formula; case; theory; remark; out-of-plane IR intensity per cell [km/mol]
pristine m-HfO2(-111) surface; "band of the antisymmetric C-H stretch of CH3 bonded to N (the 3rd highest in wavenumber of 3 such; 2 modes per cell) at the reacting site after the step SiMe2(NMe2)2 → SiMe2(NMe2)* + NMe2*, 1.3 nm² cell"; r2SCAN+rVV10; "not checked against measurements; the product may have lower forms"; 21
bare Ir(111); "band of the antisymmetric deformation of CH3 bonded to N (mixed with the umbrella of CH3 bonded to N; the lower in wavenumber of 2 such; one mode per cell) at the reacting site after the step Ti(NMe2)4 → Ti(NMe2)3* + NMe2*, 1.0 nm² cell"; r2SCAN+rVV10; "not checked against measurements; the product may have lower forms"; 0.0
α-cristobalite SiO2(101) with 4.9 single silanols per nm²; band of the bend of OH bonded to Hf and Si (one mode per cell) at the reacting site before the step O-HfCl3* + MeNH2 → O-HfCl2(NHMe)* + HCl (earlier: HfCl4 binds at O-H and loses Cl as HCl), 1.6 nm² cell; r2SCAN+rVV10; not checked against measurements; 140
Ru(0001) with hcp-site O at one-quarter-monolayer coverage in a (2×2) arrangement; "band of the C-H stretch of CH3 bonded to N (the 4th highest in wavenumber of 4 such; one mode per cell) at the reacting site after the step Hf(NMe2)4 → Hf(NMe2)3* + NMe2*, 1.0 nm² cell"; rev-vdW-DF2; "not checked against measurements; the product may have lower forms"; 1.7